* intermetallic Pt₂Al₃ [#164]: DFT (PBEsol) elastic tensor component C33 312.7 GPa, elastic tensor component C44 84.87 GPa, νH 0.288, polycrystalline longitudinal sound velocity 5.295 km/s, transverse wave speed cT in a polycrystalline solid 2.886 km/s, Debye temperature ΘD from the average sound velocity 381.5 K
* Zr2CrWTa4C8 [P-1], +3% biaxial strain in the (001) plane: HSE06 hybrid DFT mean density of states in a window of roughly ±0.4 eV centred on EF 0.252 states/eV per atom, spin polarisation near the Fermi level -4.04 %, highest spin moment of any atom 2.651 Bohr magnetons, strain energy per atom 38.99 meV per atom, average in-plane normal stress (+ tensile, − compressive) 17.75 GPa
* intermetallic FeCoPt₅ [#160], +1.5% strain along the [0001] axis, no transverse cell relaxation: r2SCAN meta-GGA net magnetic moment μ 1.0 μ_B/atom
* Ba₄Au₄AsPBi₂ [#187]: SevenNet-0 (machine-learned potential) V/N 31 Å^3/atom
* intermetallic Ti₅Pd [#123], +1.6% strain applied along the [001] axis: r2SCAN meta-GGA mean density of states in a window of roughly ±0.2 eV centred on EF 1.129 states/eV per atom, strain energy per atom 1.052 meV per atom, σ_uniaxial (tensile > 0) 1.352 GPa
* LaPd₂Sb (lanthanum palladium antimonide) [#225]: MACE-MPA-0 (machine-learned potential) lowest q = 0 optical phonon frequency ν_opt (minus sign if imaginary) 30.50 cm⁻¹
* Li₂MoSe₄ (lithium molybdenum selenide) [#227]: vdW-DF-C09 elastic tensor component C44 13.20 GPa, νH 0.283, polycrystalline longitudinal sound velocity 3.399 km/s, transverse wave speed cT in a polycrystalline solid 1.871 km/s, Debye temperature ΘD from the average sound velocity 218.4 K
* MgCdHg2Te4 [P3m1]: MACE-MPA-0 (machine-learned potential) polycrystalline shear modulus in the Voigt-Reuss-Hill approximation 12.45 GPa, Young's modulus (Voigt–Reuss–Hill average) 33.18 GPa, elastic tensor component C11 51.98 GPa, elastic tensor component C12 28.28 GPa, elastic tensor component C13 20.17 GPa, elastic tensor component C33 56.07 GPa
* intermetallic Ti₂TaMo₅ [#139]: EAM (force field) V/N 16 Å^3/atom
* intermetallic Sc₃Au₂Zn₄ [#12]: r2SCAN meta-GGA V/N 18 Å^3/atom
* InGa2BP4 [P1]: sX-LDA (remark: doubtful: it includes the strain energy of another functional's geometry) energy difference ΔE with respect to the Amm2 ordered configuration -11.77 meV per atom
* In₂Ge (indium germanide) [#225]: SCAN mean Fermi velocity ⟨vF⟩ 8.883 10⁵ m/s